Pm-3m HoMg(100) on Ia-3d Y3Al5O12(100) was studied in r²SCAN+rVV10 with HSE06 band edges (remark: this method failed a lab check: a barrier's change between two metals on one substrate; 4f levels left out), where its electron barrier equals 1.03 eV and its hole barrier equals 5.22 eV.